HSEsol gives Li2NaO2Rb (space group Pmn21) a computed electronic band gap of 2.97 eV.

PBE predicts that Ge5Si3 (space group P-43m) has a computed electronic band gap of 0.24 eV.

PBEsol gives GeSc2Se2Te2 (100) (space group Imm2) (5.6 Å film) a computed electronic band gap of 0.53 eV.

PW91 predicts that N2TiZr (11-20) (space group P-6m2) (7.6 Å film) has a computed electronic band gap of 0.00 eV.